DFT results

Compound; Space group; System; Method; Remark; Electron affinity χ [eV]; lab value
zinc-blende CdTe; F-43m; (110) surface, 7.0 Å film; PBE0@PBE; -; 3.30; CdTe (F-43m): electron affinity 4.28 eV (p-type)
ZrSSe; P3m1; sheet, 2 layers; PBE+D3(BJ); doubtful; 5.26; -